DFT results

Sr3Co2RhO9 (C2, #5) by r²SCAN+U → stiffness coefficient c11 245 GPa, stiffness coefficient c12 102 GPa, stiffness coefficient c13 81.5 GPa, stiffness coefficient c22 246 GPa, stiffness coefficient c23 97.0 GPa, stiffness coefficient c33 248 GPa
Na3AgO2 (Ibam, #72) by DFT-r2SCAN → stiffness coefficient c44 26.6 GPa, stiffness coefficient c55 25.6 GPa, stiffness coefficient c66 35.0 GPa